DFT results

wurtzite CoO(0001) with 5.7 bridging OH per nm² (a model of cobalt's native oxide) versus amorphous SiO2 with 4.1 OH per nm², initial uptake of MoCl5 after the inhibitor butanethiol (100 Pa; a full layer wherever it stays), precursor at 10 Pa | transition-state theory on HSE06-D3(BJ)//r2SCAN+rVV10 (no better than guessing on published processes) (remark: r2SCAN+rVV10 missed its lab check on sticking probabilities; first steps on ideal surfaces, not a film's selectivity; one patch of a glass that a learned potential made; the limits are for a further step that takes 1 s or no time; the slab has a lower form; this approach missed its lab check on selectivity; uptake on SiO2 may be too low; uptake on oxidised Co is rough) | log₁₀ of uptake rate on oxidized Co over SiO2 (lower limit, 250 °C) -22.8 | log₁₀ of uptake rate on oxidized Co over SiO2 (lower limit, 400 °C) -17.7 | log₁₀ of uptake rate on oxidized Co over SiO2 (lower limit, 550 °C) -14.5 | upper estimate of the log10 relative uptake rate, surface-oxidized Co versus SiO2, at 250 °C -18.9 | upper estimate of the log10 relative uptake rate, surface-oxidized Co versus SiO2, at 400 °C -14.8 | upper estimate of the log10 relative uptake rate, surface-oxidized Co versus SiO2, at 550 °C -12.1